Calculated properties

| Compound | System | Method | Remark | Result |
|---|---|---|---|---|
| an isolated pair of neutral Nb and Ag atoms | lowest electronic state found, classical scattering by the repulsive part of the potential, by centre-of-mass energy | scalar-relativistic LDA | not checked against measurements | MTCS at 100 eV 4.75 Å²; MTCS at 300 eV 3.08 Å²; MTCS at 1000 eV 1.79 Å²; MTCS at 3000 eV 0.966 Å² |
| isolated Fe⁰–Sr⁰ atom pair | collision treated classically, repulsive wall only, lowest state found, as a function of relative translational energy | scalar-relativistic PBE0 | not checked against measurements | MTCS at 100 eV 3.66 Å²; MTCS at 300 eV 2.35 Å²; MTCS at 1000 eV 1.33 Å²; MTCS at 3000 eV 0.676 Å² |
| an isolated pair of neutral Al and Re atoms | lowest electronic state found, classical scattering by the repulsive part of the potential, by centre-of-mass energy | scalar-relativistic MP2 | not checked against measurements | MTCS at 100 eV 3.91 Å² |
| isolated N⁰–Ga⁰ atom pair | collision treated classically, repulsive wall only, lowest state found, as a function of relative translational energy | scalar-relativistic LDA | not checked against measurements | MTCS at 100 eV 2.16 Å²; MTCS at 300 eV 1.22 Å²; MTCS at 1000 eV 0.588 Å²; MTCS at 3000 eV 0.257 Å² |
| isolated Nb⁰–Ba⁰ atom pair | collision treated classically, repulsive wall only, lowest state found, as a function of relative translational energy | scalar-relativistic PBE0 | not checked against measurements | MTCS at 100 eV 5.62 Å²; MTCS at 300 eV 3.58 Å²; MTCS at 1000 eV 1.95 Å²; MTCS at 3000 eV 1.05 Å² |
| isolated Zr⁰–Bi⁰ atom pair | collision treated classically, repulsive wall only, lowest state found, as a function of relative translational energy | scalar-relativistic ωB97M-V | not checked against measurements | MTCS at 100 eV 5.93 Å²; MTCS at 300 eV 3.73 Å²; MTCS at 1000 eV 2.10 Å²; MTCS at 3000 eV 1.16 Å² |
| isolated Be⁰–Ta⁰ atom pair | collision treated classically, repulsive wall only, lowest state found, as a function of relative translational energy | scalar-relativistic LDA | not checked against measurements | MTCS at 100 eV 2.31 Å²; MTCS at 300 eV 1.31 Å²; MTCS at 1000 eV 0.614 Å²; MTCS at 3000 eV 0.271 Å² |
| isolated Sc⁰–I⁰ atom pair | collision treated classically, repulsive wall only, lowest state found, as a function of relative translational energy | scalar-relativistic MP2 | not checked against measurements | MTCS at 100 eV 4.99 Å²; MTCS at 300 eV 2.97 Å²; MTCS at 1000 eV 1.48 Å² |
| isolated Ne⁰–Pb⁰ atom pair | collision treated classically, repulsive wall only, lowest state found, as a function of relative translational energy | scalar-relativistic r2SCAN | not checked against measurements | MTCS at 100 eV 3.78 Å²; MTCS at 300 eV 2.29 Å²; MTCS at 1000 eV 1.16 Å²; MTCS at 3000 eV 0.572 Å² |
| an isolated pair of neutral Li and N atoms | lowest electronic state found, classical scattering by the repulsive part of the potential, by centre-of-mass energy | scalar-relativistic ωB97M-V | not checked against measurements | MTCS at 100 eV 0.740 Å²; MTCS at 300 eV 0.332 Å²; MTCS at 1000 eV 0.112 Å²; MTCS at 3000 eV 0.0307 Å² |
| isolated O⁰–Ge⁰ atom pair | collision treated classically, repulsive wall only, lowest state found, as a function of relative translational energy | scalar-relativistic MP2 | not checked against measurements | MTCS at 100 eV 2.40 Å²; MTCS at 300 eV 1.40 Å²; MTCS at 1000 eV 0.658 Å²; MTCS at 3000 eV 0.296 Å² |
| isolated Be⁰–As⁰ atom pair | collision treated classically, repulsive wall only, lowest state found, as a function of relative translational energy | scalar-relativistic ωB97M-V | not checked against measurements | MTCS at 100 eV 1.98 Å²; MTCS at 300 eV 1.03 Å²; MTCS at 1000 eV 0.440 Å²; MTCS at 3000 eV 0.169 Å² |
| isolated Be⁰–Cr⁰ atom pair | collision treated classically, repulsive wall only, lowest state found, as a function of relative translational energy | scalar-relativistic CCSD(T) | not checked against measurements | MTCS at 100 eV 1.70 Å²; MTCS at 300 eV 0.895 Å²; MTCS at 1000 eV 0.364 Å²; MTCS at 3000 eV 0.141 Å² |
| isolated Ge⁰–Au⁰ atom pair | collision treated classically, repulsive wall only, lowest state found, as a function of relative translational energy | scalar-relativistic LDA | not checked against measurements | MTCS at 100 eV 4.69 Å²; MTCS at 300 eV 3.10 Å²; MTCS at 1000 eV 1.75 Å²; MTCS at 3000 eV 0.976 Å² |
| an isolated pair of neutral Na and Ar atoms | lowest electronic state found, classical scattering by the repulsive part of the potential, by centre-of-mass energy | scalar-relativistic PBE0 | not checked against measurements | MTCS at 100 eV 2.84 Å²; MTCS at 300 eV 1.45 Å²; MTCS at 1000 eV 0.669 Å²; MTCS at 3000 eV 0.268 Å² |
| isolated Br⁰–Hf⁰ atom pair | collision treated classically, repulsive wall only, lowest state found, as a function of relative translational energy | scalar-relativistic MP2 | not checked against measurements; less sure, as one determinant describes the pair poorly | MTCS at 100 eV 4.91 Å²; MTCS at 300 eV 3.11 Å²; MTCS at 1000 eV 1.73 Å² |
| isolated Rb⁰–Os⁰ atom pair | collision treated classically, repulsive wall only, lowest state found, as a function of relative translational energy | scalar-relativistic PBE0 | not checked against measurements | MTCS at 100 eV 4.98 Å²; MTCS at 300 eV 3.26 Å²; MTCS at 1000 eV 1.86 Å²; MTCS at 3000 eV 1.03 Å² |
| isolated K⁰–Sr⁰ atom pair | collision treated classically, repulsive wall only, lowest state found, as a function of relative translational energy | scalar-relativistic MP2 | not checked against measurements | MTCS at 100 eV 4.58 Å²; MTCS at 300 eV 2.59 Å²; MTCS at 1000 eV 1.24 Å² |
| isolated Ag⁰–Sb⁰ atom pair | collision treated classically, repulsive wall only, lowest state found, as a function of relative translational energy | scalar-relativistic LDA | not checked against measurements | MTCS at 100 eV 5.33 Å²; MTCS at 300 eV 3.52 Å²; MTCS at 1000 eV 1.97 Å²; MTCS at 3000 eV 1.08 Å² |
| isolated Al⁰–Tl⁰ atom pair | collision treated classically, repulsive wall only, lowest state found, as a function of relative translational energy | scalar-relativistic r2SCAN | not checked against measurements | MTCS at 100 eV 4.13 Å²; MTCS at 300 eV 2.55 Å²; MTCS at 1000 eV 1.32 Å²; MTCS at 3000 eV 0.659 Å² |
| an isolated pair of neutral Na and V atoms | lowest electronic state found, classical scattering by the repulsive part of the potential, by centre-of-mass energy | scalar-relativistic r2SCAN | not checked against measurements | MTCS at 100 eV 2.85 Å²; MTCS at 300 eV 1.50 Å²; MTCS at 1000 eV 0.690 Å²; MTCS at 3000 eV 0.306 Å² |
| isolated B⁰–Cd⁰ atom pair | collision treated classically, repulsive wall only, lowest state found, as a function of relative translational energy | scalar-relativistic PBE0 | not checked against measurements | MTCS at 100 eV 2.48 Å²; MTCS at 300 eV 1.42 Å²; MTCS at 1000 eV 0.658 Å²; MTCS at 3000 eV 0.281 Å² |
| isolated Ge⁰–La⁰ atom pair | collision treated classically, repulsive wall only, lowest state found, as a function of relative translational energy | scalar-relativistic Hartree-Fock | not checked against measurements | MTCS at 100 eV 5.19 Å²; MTCS at 300 eV 3.16 Å²; MTCS at 1000 eV 1.73 Å²; MTCS at 3000 eV 0.905 Å² |
| isolated Mo⁰–Pb⁰ atom pair | collision treated classically, repulsive wall only, lowest state found, as a function of relative translational energy | scalar-relativistic PBE0 | not checked against measurements | MTCS at 100 eV 5.77 Å²; MTCS at 300 eV 3.66 Å²; MTCS at 1000 eV 2.09 Å²; MTCS at 3000 eV 1.17 Å² |
| isolated Rb⁰–Bi⁰ atom pair | collision treated classically, repulsive wall only, lowest state found, as a function of relative translational energy | scalar-relativistic ωB97M-V | not checked against measurements | MTCS at 100 eV 5.89 Å²; MTCS at 300 eV 3.66 Å²; MTCS at 1000 eV 2.05 Å²; MTCS at 3000 eV 1.11 Å² |
| isolated Mn⁰–Au⁰ atom pair | collision treated classically, repulsive wall only, lowest state found, as a function of relative translational energy | scalar-relativistic r2SCAN | not checked against measurements | MTCS at 100 eV 4.40 Å²; MTCS at 300 eV 2.78 Å²; MTCS at 1000 eV 1.59 Å²; MTCS at 3000 eV 0.881 Å² |
| isolated Li⁰–Cr⁰ atom pair | collision treated classically, repulsive wall only, lowest state found, as a function of relative translational energy | scalar-relativistic Hartree-Fock | not checked against measurements | MTCS at 100 eV 1.60 Å²; MTCS at 300 eV 0.753 Å²; MTCS at 1000 eV 0.298 Å²; MTCS at 3000 eV 0.109 Å² |
| isolated Zr⁰–Sn⁰ atom pair | collision treated classically, repulsive wall only, lowest state found, as a function of relative translational energy | scalar-relativistic r2SCAN | not checked against measurements | MTCS at 100 eV 5.37 Å²; MTCS at 300 eV 3.33 Å²; MTCS at 1000 eV 1.86 Å²; MTCS at 3000 eV 0.994 Å² |
| isolated neutral Si–Si diatomic system | collision treated classically, repulsive wall only, lowest state found, as a function of relative translational energy | scalar-relativistic Hartree-Fock | not checked against measurements | MTCS at 100 eV 2.79 Å²; MTCS at 300 eV 1.47 Å²; MTCS at 1000 eV 0.680 Å²; MTCS at 3000 eV 0.269 Å² |
| isolated Cs⁰–Ir⁰ atom pair | collision treated classically, repulsive wall only, lowest state found, as a function of relative translational energy | scalar-relativistic r2SCAN | not checked against measurements | MTCS at 100 eV 5.65 Å²; MTCS at 300 eV 3.82 Å²; MTCS at 1000 eV 2.24 Å²; MTCS at 3000 eV 1.26 Å² |
| an isolated pair of neutral S and Cd atoms | lowest electronic state found, classical scattering by the repulsive part of the potential, by centre-of-mass energy | scalar-relativistic MP2 | not checked against measurements | MTCS at 100 eV 3.84 Å²; MTCS at 300 eV 2.38 Å²; MTCS at 1000 eV 1.27 Å²; MTCS at 3000 eV 0.614 Å² |
| an isolated pair of neutral Nb and Mo atoms | lowest electronic state found, classical scattering by the repulsive part of the potential, by centre-of-mass energy | scalar-relativistic ωB97M-V | not checked against measurements | MTCS at 100 eV 4.36 Å²; MTCS at 300 eV 2.97 Å²; MTCS at 1000 eV 1.72 Å²; MTCS at 3000 eV 0.904 Å² |